First-principles data

With PBEsol on r2SCAN geometries, we obtain for the point defect Ga$_\text{C}$ in MoC (P$\bar{6}$m2, hexagonal) (remark: not checked against measurements) a solution energy of Ga relative to bulk Ga and diamond of 4.85 eV. Calculations on the point defect Cd$_\text{C}$ in Mo$_2$C (Pbcn, orthorhombic) (rich limits from the elemental reference phases or the onset of spontaneous vacancy formation, neglecting secondary compound phases) with RPBE on r2SCAN geometries (remark: not checked against measurements) yield a dissolution energy of Cd from bulk Cd (Mo-rich) of 7.36 eV and a dissolution energy of Cd from bulk Cd (C-rich) of 7.91 eV. Calculations on an extra Rh atom in amorphous sp²-bonded BN (charge 0, mean over cells' lowest sites) with DD-PBE0 on r2SCAN geometries (remark: not checked against measurements; the glass is a bond-switching model; the guest binds to a flaw of the glass in some cells; the glass settled further in some cells) yield a formation energy with μ_Rh set to the energy of an isolated Rh atom of -3.70 eV. With RPBE on r2SCAN geometries, we obtain for an extra In atom in amorphous Ta39Al14N47 (relaxed from the largest voids, mean over sites) (remark: not checked against measurements; a learned potential made the glass) a dissolution energy relative to bulk In of 2.92 eV.